First-principles data

formula & space group & system & method & typical nearest-neighbour V–V separation [angstrom] & typical nearest-neighbor distance from V to Mo [angstrom] & typical nearest-neighbour Mo–Mo separation [angstrom] \\
\hline
Mo & Im$\bar{3}$m & randomly distributed substitutional V on Mo sites, defect-to-lattice-site ratio 6.0:100 & DFT (PBEsol) & 3.17 & 2.66 & 2.68 \\